An O atom (neighbours In at 2.09 Å (which has 5 O), In at 2.10 Å (5 O), In at 2.14 Å (6 O); 2.57 Å from the defect) at interstitial H (charge -1; as H on metal; nearest metals In at 1.8 Å, In at 2.2 Å, Ga at 3.0 Å, Zn at 3.6 Å and In at 3.7 Å) in amorphous In-Ga-Zn oxide (In:Ga:Zn = 3:2:1) was studied in r2SCAN ΔSCF (remark: not checked against measurements; a learned potential made the glass; usually not the lowest form at this charge; includes a lasting rearrangement of the glass; without the cell's charged background, about 0.2 eV higher per unit of positive charge), where its core-level O 1s binding-energy shift (relative to its element's mean in the defect-free film) equals -0.77 eV.
Within PBEsol ΔSCF on r2SCAN geometries, an O atom (bonded to 2 Zr at 1.98 to 2.39 Å and 1 Ti at 1.99 Å; 2.7 Å from the defect's centre; 2.1 Å into the monoclinic ZrO2(010) from the electrode's outer plane) at Cl on N's site (in the electrode's outer plane) in a stack of TiN(001)/monoclinic ZrO2(010)/TiN(001) capacitor with excess oxygen (5.5 atoms/nm²) (remark: atoms' shifts narrowly missed their lab check; one small model of the interface) is found to have a core-level O 1s binding-energy shift (relative to the same atom without the defect) of -0.21 eV, an initial-state part of the O 1s shift (relative to the same atom without the defect) of -0.20 eV and a final-state (screening) part of the O 1s shift (relative to the same atom without the defect) of -0.01 eV.
An O atom (neighbours Ga at 1.84 Å (which has 5 O), Ga at 1.96 Å (5 O), Ga at 1.98 Å (5 O), Ga at 2.21 Å (5 O)) in amorphous In-Ga mixed oxide with a molar In-to-Ga ratio of 1:5 (quenched structure 8, no defects) was studied in HSE06 ΔSCF on r2SCAN geometries (remark: not checked against measurements; a learned potential made the glass), where its core-level O 1s binding-energy shift (relative to its element's mean in the defect-free film) equals -0.05 eV.
Within LAK ΔSCF on r2SCAN geometries, an O atom (neighbours Ga at 1.85 Å (which has 4 O), Ga at 1.90 Å (4 O), Ga at 1.94 Å (3 O); 2.88 Å from the defect) at an O vacancy (charge 0; the missing O was bonded to 2 Ga and 1 Zn; nearest metals Ga at 1.6 Å, Ga at 1.7 Å, Zn at 2.6 Å, Ga at 3.0 Å and Ga at 3.3 Å) in amorphous Ga-Zn mixed oxide with a molar Ga-to-Zn ratio of 5:1 (remark: not checked against measurements; a learned potential made the glass) is found to have a core-level O 1s binding-energy shift (relative to its element's mean in the defect-free film) of 0.46 eV.
Within PBEsol ΔSCF on r2SCAN+rVV10 geometries, an O atom (bonded to C and Si) of intact adsorbed SiPh(OMe)3 on amorphous Al2O3 with 7.2 OH groups/nm² (at a coverage of 0.45/nm²) (remark: not checked against measurements; one small patch, and a learned potential made the glass; the surface is metastable, as it has a lower form) is found to have a core-level O 1s binding-energy shift (relative to O bonded to C and Si in gaseous SiPh(OMe)3) of 0.10 eV.
An O atom (neighbours Ga at 1.82 Å (which has 4 O), Zn at 1.97 Å (4 O), Zn at 2.04 Å (4 O), Zn at 2.07 Å (4 O)) in amorphous Ga-Zn oxide (Ga:Zn = 1:5) (defect-free, quenched sample 5) was studied in LAK ΔSCF on r2SCAN geometries (remark: not checked against measurements; a learned potential made the glass), where its core-level O 1s binding-energy shift (relative to its element's mean in the defect-free film) equals 0.43 eV.
An added O atom (bonded to 3 In at 2.08 to 2.20 Å and 1 Zn at 2.09 Å; 3.6 Å into the amorphous InGaZnO4 from the interface) at interstitial O (charge -2; 3.6 Å into the amorphous InGaZnO4 from the interface) in a stack of amorphous SiO2 on amorphous InGaZnO4 was studied in HSE06 ΔSCF (remark: atoms' shifts narrowly missed their lab check; one small model of the interface; includes a wider rearrangement of the stack), where its core-level O 1s binding-energy shift (relative to the mean line inside the amorphous InGaZnO4 without the defect) equals -1.60 eV.
Within HSE06 ΔSCF, an O atom (bonded to 2 Si at 1.63 to 1.64 Å with an angle of 119°; 3.6 Å from the defect's centre; 0.9 Å into the amorphous SiO2 from the interface at the Si face (0001) of 4H-SiC) at interstitial H (charge -1; 3.1 Å into the amorphous SiO2 from the interface at the Si face (0001) of 4H-SiC) in a stack of nitrided SiO2 on the 4H-SiC{0001} faces (remark: atoms' shifts narrowly missed their lab check; one small model of the interface) is found to have a core-level O 1s binding-energy shift (relative to the same atom without the defect) of -0.42 eV.